Calculated properties

| Crystal | Case | Functional | Share of the named motion in the band [%] |
|---|---|---|---|
| α-cristobalite SiO2(101) slab bearing 4.9 single silanols (≡Si-OH) per square nanometer of surface | band of the torsion of OH bonded to Si (one mode per cell) at the reacting site before the step Hf-O-H* + ZrCl4 → Hf-O-ZrCl3* + HCl (earlier: HfCl4 binds at O-H and loses Cl as HCl, then H2O replaces the grafted group's Cl with OH, releasing HCl (three times)), 1.6 nm² surface cell | r2SCAN+rVV10 | 76 |